DFT results

compound & space group & theory & result \\
\hline
monoclinic Ag$_{3}$SbS$_{2}$Se$_{2}$ & C2 & PET-OMAD-S (machine-learned potential) & modulus of rigidity (Hill average) 12.19 GPa; Young's modulus E in the Hill approximation 33.84 GPa; ν$_{VRH}$ 0.388; isotropic aggregate V$_{P}$ 3.463 km/s; transverse elastic wave velocity in the polycrystal 1.480 km/s; Debye temperature derived from elastic moduli 170.5 K \\
rhombohedral Ge$_{3}$Sn$_{6}$C & R3m & PET-OMAD-S (machine-learned potential) & modulus of rigidity (Hill average) 21.15 GPa; Young's modulus E in the Hill approximation 56.03 GPa; C11 80.15 GPa; C12 36.78 GPa; C13 36.42 GPa; C33 102.3 GPa \\
tetragonal LaY$_{2}$AlN & P4/mmm & PET-OMAD-S (machine-learned potential) & modulus of rigidity (Hill average) 48.74 GPa; Young's modulus E in the Hill approximation 120.9 GPa; max. Γ phonon freq. (computed cell) 352.6 1/cm; ν$_{VRH}$ 0.240; isotropic aggregate V$_{P}$ 5.229 km/s; transverse elastic wave velocity in the polycrystal 3.059 km/s \\
Ru3Rh & Pm-3m & PET-OMAD-S (machine-learned potential) & modulus of rigidity (Hill average) 209.6 GPa; Young's modulus E in the Hill approximation 513.0 GPa; max. Γ phonon freq. (computed cell) 183.2 1/cm; ΔE$_{mix}$ vs. Fm$\bar{3}$m Rh and Fm$\bar{3}$m Ru 8.700 meV/atom; ν$_{VRH}$ 0.224; isotropic aggregate V$_{P}$ 6.837 km/s \\
RbLi2BiBrCl5 & P1 & PBEsol & modulus of rigidity (Hill average) 6.93 GPa; Young's modulus E in the Hill approximation 17.91 GPa; max. Γ phonon freq. (computed cell) 291.6 1/cm; E$_{mix}$ (ref. RbLi$_{2}$BiCl$_{6}$ and RbLi$_{2}$BiBr$_{6}$, both R$\bar{3}$) -0.153 meV/atom; ν$_{VRH}$ 0.292; isotropic aggregate V$_{P}$ 2.742 km/s \\
monoclinic Cu$_{2}$ZnGeSeS$_{3}$ & Cm & PBEsol & modulus of rigidity (Hill average) 34.03 GPa; Young's modulus E in the Hill approximation 89.61 GPa; max. Γ phonon freq. (computed cell) 357.4 1/cm; E$_{mix}$ (ref. Cu$_{2}$ZnGeSe$_{4}$ and Cu$_{2}$ZnGeS$_{4}$, both I$\bar{4}$2m) 4.095 meV/atom; ν$_{VRH}$ 0.317; isotropic aggregate V$_{P}$ 5.125 km/s \\
tetragonal ZnZr$_{2}$Ti & P4/mmm & PET-MAD-S 1.6 (machine-learned potential) & modulus of rigidity (Hill average) 25.21 GPa; Young's modulus E in the Hill approximation 69.37 GPa; C11 125.5 GPa; C12 66.40 GPa; C13 90.24 GPa; C33 96.09 GPa \\
AgCu7 & P4/mmm & SevenNet-l3i5 (machine-learned potential) & modulus of rigidity (Hill average) 37.54 GPa; Young's modulus E in the Hill approximation 103.2 GPa; C11 191.9 GPa; C12 89.20 GPa; C13 127.2 GPa; C33 155.9 GPa \\
cubic NaAu$_{3}$ZrSe$_{4}$ & P$\bar{4}$3m & PET-OMat-S+D3(BJ) (machine-learned potential) & modulus of rigidity (Hill average) 3.84 GPa; Young's modulus E in the Hill approximation 11.19 GPa; C11 62.75 GPa; C12 33.28 GPa; C44 0.81 GPa; ν$_{VRH}$ 0.457 \\
orthorhombic La$_{3}$P$_{2}$Se & Immm & MACE-MPA-0 (machine-learned potential) & modulus of rigidity (Hill average) 42.41 GPa; Young's modulus E in the Hill approximation 106.3 GPa; ν$_{VRH}$ 0.254; isotropic aggregate V$_{P}$ 4.825 km/s; transverse elastic wave velocity in the polycrystal 2.773 km/s; Debye temperature derived from elastic moduli 302.0 K \\
cubic NbZrMo$_{4}$ & F$\bar{4}$3m & MACE-MPA-0 (machine-learned potential) & modulus of rigidity (Hill average) 69.93 GPa; Young's modulus E in the Hill approximation 187.2 GPa; C11 260.4 GPa; C12 159.7 GPa; C44 87.15 GPa; ν$_{VRH}$ 0.339 \\
rhombohedral CoIr$_{3}$Sb$_{4}$S$_{4}$ & R3 & SevenNet-0 (machine-learned potential) & modulus of rigidity (Hill average) 36.08 GPa; Young's modulus E in the Hill approximation 98.23 GPa; C11 169.6 GPa; C12 97.22 GPa; C13 93.77 GPa; C33 156.6 GPa \\